Calculated properties

r2SCAN with semicore states predicts that an O atom (bonded to 2 In, 1 Ga and 1 Zn at 1.94 to 2.31 Å) in amorphous InGaZnO4 (a-InGaZnO4) (pristine structure from quench run 1) (remark: such values missed their lab check; a learned potential made the glass) has a ¹⁷O QCC (C_Q) of 1.66 MHz.
LAK on r2SCAN geometries predicts that an O atom (bonded to 2 In and 1 Ga; 2.96 Å from the defect) at an O vacancy (charge 0; the missing O was bonded to 1 In, 1 Ga and 2 Zn; nearest metals Zn at 1.6 Å, Zn at 1.7 Å, In at 2.1 Å, Ga at 2.9 Å and Ga at 3.7 Å) in amorphous indium gallium zinc oxide with an atomic ratio of In:Ga:Zn = 1:1:2 (remark: such values missed their lab check; a learned potential made the glass; includes a lasting rearrangement of the glass; the sign means little, as η is near 1) has a ¹⁷O QCC (C_Q) of 3.88 MHz.
r²SCAN gives an O atom (bonded to 1 In, 1 Ga and 1 Zn; 3.50 Å from the defect) at interstitial H (charge +1; as a hydroxyl; nearest metals Zn at 2.4 Å, Ga at 2.5 Å, In at 2.6 Å, In at 2.7 Å and In at 2.7 Å) in amorphous indium gallium zinc oxide with an atomic ratio of In:Ga:Zn = 2:1:1 (remark: such values missed their lab check; a learned potential made the glass) a ¹⁷O QCC (C_Q) of 2.90 MHz and a quadrupolar asymmetry of 0.72.